{"formula": "interfacial N dangling bond backed by two Si and one Ga, with H added, in Si3N4 on the polar faces of GaN", "case": "1.4 Å from the Ga-face GaN (0001) interface (interface 1) into the amorphous Si3N4", "xc": "r2SCAN meta-GGA", "remark": "one site in one model; a lower structure may be missing; not checked against measurements", "E_bind(H) referenced to H interstitial 1.8 Å deep in a-Si3N4, EF = (EV + EC)/2 of GaN, positive for binding [eV]": -0.32, "H dissociation energy to an interstitial site 1.8 Å into a-Si3N4, EF at the GaN CBM (positive if bound) [eV]": -0.32}